Formula & Symmetry & System & Theory & Result & experimental value \\
\hline
Ruddlesden–Popper Ba$_{3}$Zr$_{2}$O$_{7}$ & - & - & PBE & stiffness matrix element C33 205.0 GPa; stiffness matrix element C44 53.17 GPa; Poisson's ratio (Hill) 0.268; longitudinal sound velocity v$_{l}$ (polycrystalline) 5.875 km/s; speed of sound (shear waves, polycrystal) 3.309 km/s; Debye temperature (elastic) 431.9 K & - \\
cotunnite-type CaH2 & Pnma & +6.75% shear strain between [001] and [100] & vdW-DF-C09 & strain-induced change in total energy 6.454 meV per atom; stress in shear 2.650 GPa & - \\
Na$_{2}$BaFe$_{4}$F$_{12}$ & #8 & - & r2SCAN & magnetic moment 0.00 μ_B/atom & - \\
SrSnO$_{3}$ & #63 & - & PBE & density 6.138 g/cc; average nearest-neighbour interatomic distance 2.197 Å; lattice constant a 3.235 Å; b 10.92 Å; unit cell dimension c 7.793 Å; d$_{min}$(Sn–any atom) 2.088 Å & SrSnO3 (perovskite, Pnma): density 6.434 g/cm³ (from unit-cell volume) \\
Fe$_{2}$CoAu & #123 & - & PBEsol & calculated E$_{g}$ 0.00 eV & - \\
Sr$_{2}$TiZrO$_{6}$ & #123 & - & PBE & formation energy -3.20 eV per atom & - \\
Sn$_{3}$Ge$_{3}$N$_{8}$ & #5 & [100] axis strained uniaxially by +1% & r2SCAN & atomic volume 13.1 Å³ per atom & - \\
In$_{2}$GaAlN$_{4}$ & #115 & - & r2SCAN & atomic volume 13.1 Å³ per atom & - \\